Calculated properties

formula	case	theory	remark	calculated change in the gap between the host-like VBM and CBM on doping [eV]
InGaZnO4 (R3m) containing 1.4×10²¹ cm⁻³ of I_O defects (2.78% of O sites)	Ga and Zn on distinct layers, neutral supercell dopants, site coordinated by 1 Ga + 3 Zn, host r2SCAN lattice constants, SOC neglected	TASK on r2SCAN geometries	the same calculation in HSE06 missed its lab check	-0.053
InAlP2 (P-4m2) with Se on 3.12% of the P sites (6.8×10²⁰ cm⁻³)	ordered alloy, periodic array of neutral dopants, at the undoped r2SCAN lattice, no spin-orbit coupling	HSE06 on r2SCAN geometries	this method missed its lab check	-0.023
hexagonal MoTe2 (2H, P63/mmc) with 6.25% O occupancy of the Te site (1.6×10²¹ O atoms/cm³)	layered bulk, neutral dopants in a periodic supercell, undoped r2SCAN+rVV10 lattice parameters, without SOC	HSE06 on r2SCAN+rVV10 geometries	this method missed its lab check; other states lie between the host-like edges	-0.193
ZnSe (F-43m) with I on 1.56% of the Se sites (3.4×10²⁰ cm⁻³)	periodic array of neutral dopants, at the undoped r2SCAN lattice, no spin-orbit coupling	TASK on r2SCAN geometries	the same calculation in HSE06 missed its lab check	-0.014
CdTe (space group F-43m) doped with 2.3×10²⁰ cm⁻³ Cl occupying 1.56% of the Te sublattice	ordered doping with neutral centers, lattice parameters constrained to undoped r2SCAN+rVV10 values, excluding spin-orbit coupling	TASK on r2SCAN geometries	the same calculation in HSE06 missed its lab check	-0.060
Se-doped GaAlAs2 (P-4m2, 3.12% of As sites substituted, 6.8×10²⁰ cm⁻³)	ordered alloy, neutral dopants in a periodic supercell, undoped r2SCAN lattice parameters, without SOC	HSE06 on r2SCAN geometries	this method missed its lab check	-0.020
cubic SrTiO3 (Pm-3m) doped with La on 12.5% of the Sr sites (2.1×10²¹ cm⁻³)	without spin-orbit coupling, periodic arrangement of neutral dopant atoms, undoped bulk r2SCAN cell dimensions	TASK on r2SCAN geometries	the same calculation in HSE06 missed its lab check; forms that distort the whole host were lower	0.258
bulk GaAs (F-43m) in which Sc substitutes for 6.25% of the Ga (N_Sc = 1.4×10²¹ cm⁻³)	without spin-orbit coupling, periodic arrangement of neutral dopant atoms, undoped bulk r2SCAN cell dimensions	TASK on r2SCAN geometries	the same calculation in HSE06 missed its lab check	0.298